{"formula": "SmCsSe2", "sg": "R-3m", "xc": "PET-OMat-S (machine-learned potential)", "bulk modulus [GPa]": 33}
{"formula": "Zr2HfS6", "sg": "P-31m, trigonal", "case": "keeping the HfTi2S6 lattice", "xc": "PBE0", "theoretical smallest direct gap [eV]": 2.774}
{"formula": "Ga4Ni2CoCa", "sg": "R-3m, rhombohedral", "case": "-0.75% isotropic strain within the (10-10) plane", "xc": "r²SCAN", "strain normal to the (10-10) plane [%]": 0.601}
{"formula": "BaCrO4", "sg": "I41/a", "xc": "r²SCAN", "electron effective mass [electron masses]": 3.62}
{"formula": "TiMo3S6Te2", "sg": "P3m1", "case": "-1.6% biaxial strain in the (0001) plane", "xc": "rev-vdW-DF2", "volume [Å³ per atom]": 19.2}
{"formula": "InTiF6", "sg": "R-3, rhombohedral", "xc": "PBEsol+SOC", "theoretical band gap [eV]": 0.00}
{"formula": "C6H16Al2Cl4N2", "sg": "P-1, triclinic", "case": "under uniaxial strain of +1% in the [010] direction", "xc": "HSE06+D3", "theoretical smallest direct gap [eV]": 7.234}
{"formula": "Sc3B2N5", "sg": "I-4m2", "xc": "vdW-DF", "remark": "doubtful: it includes the strain energy of another functional's geometry", "formation energy [eV per atom]": -1.17}